| Formula | Space group | System | Theory | Result |
|---|---|---|---|---|
| Sr2AuSb (strontium gold antimonide) | No. 123 | - | DFT-PBEsol | electronic DOS in a window of about ±0.2 eV centered on the Fermi energy 0.315 states/eV per atom; mean carrier speed at the Fermi energy 6.198 10⁵ m/s; GH 22.72 GPa; E_VRH 57.82 GPa; C11 70.19 GPa; C12 23.30 GPa |
| PdPtGe (palladium platinum germanide) | No. 129 | - | SCAN | electronic DOS in a window of about ±0.2 eV centered on the Fermi energy 0.152 states/eV per atom |
| ZnNbF6 | P312 | - | WC | electronic DOS in a window of about ±0.2 eV centered on the Fermi energy 1.508 states/eV per atom |
| HfTi2GaB (hafnium titanium gallium boride) | No. 123 | - | AM05 | electronic DOS in a window of about ±0.2 eV centered on the Fermi energy 0.620 states/eV per atom |
| Au5Ag | Cmmm | - | DFT-HSE06 | electronic DOS in a window of about ±0.2 eV centered on the Fermi energy 0.225 states/eV per atom |
| HfIrAuIn intermetallic | No. 216 | - | DFT-HSE06 | electronic DOS in a window of about ±0.2 eV centered on the Fermi energy 0.441 states/eV per atom; mean carrier speed at the Fermi energy 6.404 10⁵ m/s; C11 175.3 GPa; C12 175.6 GPa; C44 65.06 GPa |
| MgRh5 intermetallic | No. 189 | - | DFT-PBEsol | electronic DOS in a window of about ±0.2 eV centered on the Fermi energy 1.217 states/eV per atom; GH 100.6 GPa; E_VRH 261.6 GPa; C11 366.4 GPa; C12 146.5 GPa; C13 137.5 GPa |
| Nb3W3AlSn intermetallic | No. 146 | - | MS-PBEl | electronic DOS in a window of about ±0.2 eV centered on the Fermi energy 0.514 states/eV per atom |
| ordered Zr0.5Ti0.5Si2 | No. 38 | - | DFT-PBEsol | electronic DOS in a window of about ±0.2 eV centered on the Fermi energy 0.230 states/eV per atom; direction-averaged Drude plasma frequency 2.917 eV; ⟨ρλ⟩ (orientational average) 29.28 10⁻¹⁶ Ω m² |
| eta-AuSn4 | No. 68 | -1.6% axial strain in the [001] direction | DFT-HSE06 | electronic DOS in a window of about ±0.2 eV centered on the Fermi energy 0.379 states/eV per atom; energy relative to the unstrained structure 1.656 meV atom⁻¹; axial stress under uniaxial loading (tensile positive) -1.167 GPa |
| TiSnTaS6 (titanium tin tantalum sulfide) | No. 156 | - | rVV10 | electronic DOS in a window of about ±0.2 eV centered on the Fermi energy 0.343 states/eV per atom; GH 25.30 GPa; E_VRH 63.33 GPa; C11 137.4 GPa; C12 34.20 GPa; C13 14.10 GPa |
| Nb2V3Fe | R-3m | +3% biaxial strain in the (0001) plane, other dimensions held | DFT-PBEsol | electronic DOS in a window of about ±0.2 eV centered on the Fermi energy 0.969 states/eV per atom; energy relative to the unstrained structure 34.18 meV atom⁻¹; avg. in-plane stress (+ = tension) 12.09 GPa |
| WNi2Al intermetallic | No. 194 | - | DFT-HSE06 | electronic DOS in a window of about ±0.2 eV centered on the Fermi energy 0.412 states/eV per atom |
| SnSbAs2 | No. 8 | - | HISS | electronic DOS in a window of about ±0.2 eV centered on the Fermi energy 0.374 states/eV per atom; mean carrier speed at the Fermi energy 10.74 10⁵ m/s |
| HfZn2Si (hafnium zinc silicide) | No. 123 | - | vdW-DF2 | electronic DOS in a window of about ±0.2 eV centered on the Fermi energy 0.431 states/eV per atom; mean carrier speed at the Fermi energy 6.385 10⁵ m/s; direction-averaged Drude plasma frequency 6.226 eV; Drude plasma frequency for light polarized in the basal plane 6.361 eV; c-axis Drude plasma frequency 5.949 eV; ⟨ρλ⟩ (orientational average) 10.09 10⁻¹⁶ Ω m² |
| BaCoNiAs2 (barium cobalt nickel arsenide) | No. 119 | at the lattice parameters of BaCoNiP2 | LAK | electronic DOS in a window of about ±0.2 eV centered on the Fermi energy 0.543 states/eV per atom; spin polarisation in the vicinity of the Fermi level 11.93 %; largest atomic spin magnetic moment 1.357 Bohr magnetons |